Q: What does r2SCAN+rVV10 give for the reaction H* + H* → H2(g) (recombinative desorption) at two top atoms that face each other across a trough (Ga-H and Sb-H) on otherwise clean GaSb(110) surface (1.58 nm² surface cell)?
A: The ΔE_ZPE of activation is -0.09 eV and the ZPE contribution to the reaction energy, taken to the separated products is -0.08 eV.

Task: estimate the r2SCAN on HSE06 geometries result for Ge substituting for Al adjacent to Hf substituting for Al in α-aluminium oxide (space group R3̄c, No. 167) (charge -1, spin 1/2, about C3 symmetry, nucleus: Al with 6 O at 1.85 to 1.98 Å, 4.73 Å from the atom with the most spin, mean of 3 alike) (remark: the isotropic part lacks core polarization).
Answer: isotropic component of the aluminum-27 hyperfine interaction 5.27 MHz and axial part b of the aluminum-27 hyperfine interaction (A∥ = A_iso + 2b) 0.36 MHz

Task: estimate the r2SCAN + T-matrix and Boltzmann transport result for a Mo substitutional in Si (silicon) (q = -1, 1 unpaired spin, defect density 1e20 cm⁻³, without phonon-carrier scattering) (remark: this method missed its lab check on dopants that give free carriers; leaves out scattering by the defect's spin or reorientation; sensitive to a small gap between the defect's levels).
Answer: lattice thermal conductivity at 300 K with defect scattering from the mass difference only 87.1 W/m-K and LTC at 300 K with the defect modelled solely by changes in interatomic force constants 102 W/m-K

Q: What does r²SCAN give for the O_Ir–S_Ir defect pair, with both O and S off-center, in Ir (iridium) (space group Fm3̄m, No. 225) (108-atom supercell, d(O–S) = 3.86 Å, site separation 3.85 Å, no common host neighbours, O coordinated by 3 Ir, S by 4 Ir)?
A: The change in total relaxation volume on association of the two defects is 0.9 Å3, the greatest distance moved by a host atom is 0.10 Å, the QTAIM atomic charge q(O) is -0.79 e, the minimum O-Ir distance is 2.01 Å, the offset Δr(O) from the lattice site is 1.10 Å and the QTAIM atomic charge q(S) is -0.20 e.

Task: estimate the HSE06 result for an extra carbon atom in an interstitial position near the Al₂O₃/SiC(0001) boundary (4H polytype) (depth 3.1 Å in the amorphous Al₂O₃ from interface 1 with the Si-face (0001) 4H-SiC, bonds to 1 Al and 2 O when charged +2, to 4 Al when charged -4) (remark: one site in one model; shallow levels aren't counted; includes a wider rearrangement of the stack; the defect moves or rebonds away from this site; its depth differs with its charge).
Answer: equilibrium defect charge at EF − EV = 0, referenced to the 4H-SiC valence band 2 e and q at EF = E_CBM (4H-SiC) -4 e

Q: What does r²SCAN give for an O atom (bonded to 2 Ga and 1 Zn; 3.25 Å from the defect) at interstitial H (charge -1; as a hydroxyl; nearest metals Ga at 2.3 Å, Ga at 2.5 Å, Ga at 2.6 Å, Zn at 2.7 Å and Ga at 2.9 Å) in amorphous oxide of Ga and Zn in the atomic ratio 5:1 (remark: not checked against measurements; a learned potential made the glass; metals trap two of the electrons; without the cell's charged background, about 0.2 eV higher per unit of positive charge; with the core hole its sign may differ)?
A: The O 1s binding energy shift in the initial-state approximation, relative to the O mean in the pristine film is -0.46 eV and the initial-state contribution to the O 1s binding energy shift, referenced to the same atom with no defect present is -0.21 eV.

Task: estimate the HSE06-D3(BJ)//r2SCAN+rVV10 with a ωB97M-V cluster correction result for the etch step (*NH)2(*O)SiF + HF(g) + HF(g) → (*NH)2SiF2 + *OH + HF(g) (HF breaking the Si-O back bond, with a second HF as the proton's relay; NH in place of two of the site's O neighbours) on hydroxylated α-cristobalite SiO₂(101) (4.9 OH/nm², single silanols) (1.63 nm² surface cell) (remark: not checked against measurements; a better way to the gas may need less).
Answer: E_des of the gaseous product 0.48 eV

Q: What does HISS give for interstitial-type H defect near the boundary of non-crystalline Al₂O₃ on non-crystalline SiO₂ (site in a-SiO₂ at 4.3 Å from interface no. 2, bound to 1 O in the +1 state and to 1 Si in the -1 state, Fermi energy at the a-Al₂O₃ valence band edge, vs. H₂ molecules) (remark: one site in one model; not checked against measurements)?
A: The formation energy (q = -1) is 6.32 eV.

Q: What does r2SCAN+rVV10 give for BCl3 adsorbed on Ge(110), with one H on each top Ge atom (coverage 0.74 per nm², intact)?
A: The slab deformation energy is 0.01 eV, the adsorbate preparation energy is 0.00 eV, the interaction energy of the deformed adsorbate and surface is -0.29 eV, the nonlocal dispersion contribution to the adsorption energy is -0.20 eV, the ΔZPE_ads is 0.01 eV and the highest-frequency harmonic mode of the adsorbate is 942 cm^-1.

Task: estimate the optB88-vdW//rev-vdW-DF2 result for CH₃CH₂CH₂CH₃(ads) → CH₃CH₂CH₂CH₂(ads) + H(ads) on Al/Cu-terminated η2-CuAl(001) in the b < c < a axis setting (remark: the same calculation in rev-vdW-DF2 missed its lab check).
Answer: transition-state energy relative to the adsorbed reactant 1.48 eV and ETS relative to the gas-phase reactant 0.99 eV

Q: What does rev-vdW-DF2 give for the surface reaction Al(CH₃)₃_ads → Al(CH₃)₂_ads + CH₃_ads over Pt(111) (remark: this method missed its lab check; a bond is so stretched that an adsorbate may be little more than its pieces; a reactant or product has no intact minimum; further bonds break past the saddle)?
A: The transition-state energy relative to the adsorbed reactant is 0.05 eV.

Q: What does r²SCAN give for an O atom (bonded to 3 Ga at 1.84 to 2.00 Å) in amorphous oxide of In and Ga in the atomic ratio 1:2 (quenched sample no. 5, free of defects) (remark: such values missed their lab check; a learned potential made the glass)?
A: The C_Q(¹⁷O) is 5.13 MHz and the asymmetry ηQ of the quadrupole coupling tensor is 0.27.

Q: What does PBEsol on r2SCAN geometries give for vacancy-mediated Rh diffusion in NbN (niobium mononitride) (space group P6̄m2, No. 187) (at a Nb lattice site with a paired Nb vacancy, rich limits bounded by the pure elements or by spontaneously forming vacancies, no competing compounds included) (remark: the same calculation in r2SCAN missed its lab check; diffusion in real samples may be far faster)?
A: The activation energy of diffusion with equilibrium vacancies, Nb-rich is 5.88 eV and the activation energy of diffusion with equilibrium vacancies, N-rich is 3.22 eV.

Q: What does r²SCAN give for O substituting for N in AlN (aluminum nitride) (total magnetization (μB): 0 for q = +1, 1 for q = 0) (remark: one charge is never the lowest (negative U); from an extrapolated curve; such values missed their lab check)?
A: The E(q = 0, Req of q = +1) − E(q = 0, Req of q = 0) is 1.16 eV and the Huang–Rhys factor S for relaxation in charge state 0 from the geometry of charge state +1 is 21.

Q: What does HISS give for Cr substituting for Ti in anatase (titania) (total magnetization (μB): 2 for q = +2, 1 for q = +1) (remark: the same atoms are lower as another defect; the spin is unsure; the host itself traps this carrier about as well; this method missed its lab check)?
A: The transition level ε(2+/1+) measured from the VBM is 1.28 eV and the transition level ε(2+/1+) measured down from the CBM is 3.19 eV.

Q: What does LC-ωPBE-D3(BJ)/SMD//B3LYP-D4 give for Ge–Ge bond oxidation in Ge(GeH₃)(OH)F-GeH₃ (a germanium cluster model) by H₂O₂ in aqueous solution (extra explicit H2O: 3, etchant: 1 mol/L, reaction type: multistep oxidation) (remark: this method missed its lab check; the change with temperature is unreliable; ωB97M-V's barriers for Ge and SiGe are far above those from measured etch rates)?
A: The log10 of the reaction rate per bond in 1/s from the Eyring equation at 80 °C with 1 M etchant is -9.5.